formula; case; theory; remark; result
isolated neutral Tc–In diatomic system; lowest electronic state found, relative to the separated-atom limit; scalar-relativistic CCSD(T); not checked against measurements; "interaction energy (0.9 Å apart) 360.5 eV; interaction energy (1 Å apart) 230.2 eV; interaction energy (1.1 Å apart) 151.1 eV; interaction energy (1.2 Å apart) 100.2 eV; interaction energy (1.3 Å apart) 66.63 eV; interaction energy (1.4 Å apart) 44.46 eV"
an isolated pair of neutral C and Nb atoms; lowest electronic state found, relative to the separate atoms; scalar-relativistic Hartree-Fock; not checked against measurements; "interaction energy (0.125 Å apart) 11351.2 eV; interaction energy (0.15 Å apart) 8196.3 eV; interaction energy (0.2 Å apart) 4800.5 eV; interaction energy (0.25 Å apart) 3113.1 eV; interaction energy (0.3 Å apart) 2073.4 eV; interaction energy (0.35 Å apart) 1416.6 eV"